DFT results

Crystal; Symmetry; System; Theory; Remark; Result; measured
α-quartz silicon(IV) oxide; -; Se on the O site, 1 in 18; r²SCAN+SOC; -; "theoretical widest band gap in the vicinity of the Fermi level 4.739 eV; theoretical energy separation between the highest filled and lowest empty states 4.739 eV"; undoped SiO2 (quartz, P3121): band gap = 9.0 eV (approximate)
ordered Ge0.5Si0.5O2; P21/c; neutral O vacancy (next to 1 Ge and 2 Si), 36-atom cell; HSE06@PBE; -; "theoretical widest band gap in the vicinity of the Fermi level 4.077 eV; theoretical energy separation between the highest filled and lowest empty states 4.077 eV"; -
delta′-strontium metasilicate; -; -; AM05; -; "theoretical widest band gap in the vicinity of the Fermi level 4.831 eV; theoretical energy separation between the highest filled and lowest empty states 4.831 eV"; -
chalcopyrite CuGaSe2; I-42d; -; DD-RSH-CAM; -; "theoretical widest band gap in the vicinity of the Fermi level 1.755 eV; theoretical energy separation between the highest filled and lowest empty states 1.755 eV"; band gap = 1.63 eV (chalcopyrite, 298 K)
Y3CuGeSe7; P63; Si on the Ge site, 1 in 4; B1WC; -; "theoretical widest band gap in the vicinity of the Fermi level 2.342 eV; theoretical energy separation between the highest filled and lowest empty states 2.342 eV"; -
Bi2CN17; P1; far pair; DD-r²SCANH; doubtful; theoretical widest band gap in the vicinity of the Fermi level 2.107 eV; -
tetragonal tungstia; P4/ncc; Te on the W site, 1 in 8; HSE06; -; "theoretical widest band gap in the vicinity of the Fermi level 2.190 eV; theoretical energy separation between the highest filled and lowest empty states 2.190 eV"; undoped WO3 (P21/c): band gap = 2.7 eV (indirect)
low-cristobalite AlPO4; C2221; Pb substituting for Al, 1 in 4; PBEsol; -; "theoretical widest band gap in the vicinity of the Fermi level 4.293 eV; theoretical energy separation between the highest filled and lowest empty states 0.306 eV"; undoped AlPO4 (phase not stated): optical gap = 8.1 eV